{"formula": "indium aluminum arsenide (In3AlAs4)", "sg": "P3m1, #156", "case": "biaxially strained by +0.75% in the (0001) plane", "xc": "DFT-r2SCAN", "lowest optical phonon at the zone centre (negative if imaginary) [cm⁻¹]": 38.52}
{"formula": "tungsten aluminum germanide (W6AlGe)", "sg": "Pm-3, #200", "xc": "DFT-r2SCAN", "lowest optical phonon at the zone centre (negative if imaginary) [cm⁻¹]": 113.6}
{"formula": "2H delafossite CuGaO2", "xc": "DFT-r2SCAN", "lowest optical phonon at the zone centre (negative if imaginary) [cm⁻¹]": 53.37, "mean lattice thermal conductivity at 300 K [W/(m K)]": 30.66, "lattice thermal conductivity along the c axis at 300 K [W/(m K)]": 46.00, "mean lattice thermal conductivity at 300 K with a single isotope of each element [W/(m K)]": 31.21}
{"formula": "scandium tantalum niobium germanide (Sc2TaNbGe2)", "sg": "P-4m2, #115", "xc": "DFT-HSE06", "lowest optical phonon at the zone centre (negative if imaginary) [cm⁻¹]": 119.0}